| Crystal | Method | Remark | Energy barrier for the surface reaction from the adsorbed initial state [eV] |
|---|---|---|---|
| SiClOCH(CH2N(CH3)2)(CH3)* → SiOCH(CH2N(CH3)2)(CH3)* + Cl* on the Si-terminated NiSi2(111) surface | rev-vdW-DF2 | this method missed its lab check | 0.25 |